DFT results

The (11-20) surface of CrRu3 (space group P-6m2) (5.3 Å film) was studied in HSE06 hybrid DFT, where its density of states within about 0.2 eV of the Fermi level equals 0.618 states/eV per atom.
Within TM, a (010)-oriented Ir2Rh3 surface (space group P21/m) (7.6 Å thick layer) is found to have a density of states within about 0.2 eV of the Fermi level of 1.735 states/eV per atom.
The (010) surface of MoNiB2 (space group P21/m) (9.1 Å film) was studied in DFT-LDA, where its density of states within about 0.2 eV of the Fermi level equals 0.389 states/eV per atom.
Within MGGAC, a (100)-oriented Ru5Rh surface (space group C2/m) (12.3 Å thick layer) is found to have a density of states within about 0.2 eV of the Fermi level of 1.018 states/eV per atom.
Within r2SCAN+rVV10, the (11-20) surface of CrMoCN (space group P3m1) (7.0 Å film) is found to have a density of states within about 0.2 eV of the Fermi level of 0.514 states/eV per atom.
Within HSE06 hybrid DFT, a (10-10)-oriented ScAl2 surface (space group P63/mmc) (4.6 Å thick layer) is found to have a density of states within about 0.2 eV of the Fermi level of 0.417 states/eV per atom.
Within BEEF-vdW, the (010) surface of Ta3W2C5 (space group Immm) (8.8 Å film) is found to have a density of states within about 0.2 eV of the Fermi level of 0.403 states/eV per atom.
A slab model of the (010) surface of Sc3RhGaAl2Sn2 (~12 Å slab cut parallel to {10-10} of the hexagonal parent structure, with Hf occupying the outermost Sc sites) was studied in r2SCAN meta-GGA, where its density of states within about 0.2 eV of the Fermi level equals 0.250 states/eV per atom.
a (100)-oriented HfTiN2 surface (space group C2/m) (13.9 Å thick layer) was studied in GGA-PBEsol, where its density of states within about 0.2 eV of the Fermi level equals 0.438 states/eV per atom.
MgHfPtZn (space group F-43m) was studied in GGA-PBEsol, where its density of states within about 0.2 eV of the Fermi level equals 0.452 states/eV per atom, its mean Fermi velocity equals 4.301 10⁵ m/s, its shear modulus (Hill average) equals 49.47 GPa, its Young's modulus (Hill average) equals 132.2 GPa, its elastic constant C11 equals 166.1 GPa and its elastic constant C12 equals 118.4 GPa.
Within r2SCAN meta-GGA, a (10-11)-oriented Ta2Nb5Co6 surface (space group R-3m) (8.4 Å thick layer) is found to have a density of states within about 0.2 eV of the Fermi level of 1.269 states/eV per atom.
Within mBEEF, La2Pd4P3 (space group I-4m2) is found to have a density of states within about 0.2 eV of the Fermi level of 0.232 states/eV per atom.
a (010)-oriented Y6CuSe3S2 surface (space group C2/m) (17.8 Å thick layer) was studied in DFT-LDA, where its density of states within about 0.2 eV of the Fermi level equals 0.407 states/eV per atom.
A (001) film of MoNi2 (about 8 Å thick ({0001} on the underlying hexagonal axes), with Cu for the outermost Ni) was studied in GAM, where its density of states within about 0.2 eV of the Fermi level equals 0.600 states/eV per atom.
Within DFT-LDA, a (100)-oriented BaIr2As2 surface (space group I4/mmm) (6.1 Å thick layer) is found to have a density of states within about 0.2 eV of the Fermi level of 0.544 states/eV per atom.
a (001)-oriented Au5Zn2Al2 surface (space group C2/m) (5.2 Å thick layer) was studied in HSE06 hybrid DFT, where its density of states within about 0.2 eV of the Fermi level equals 0.250 states/eV per atom.